orthorhombic Y3MgIr2PdZn2 (Amm2, no. 38) | DFT-r2SCAN | elastic constant C44: 33.9 GPa | elastic constant C55: 48.5 GPa | elastic constant C66: 50.3 GPa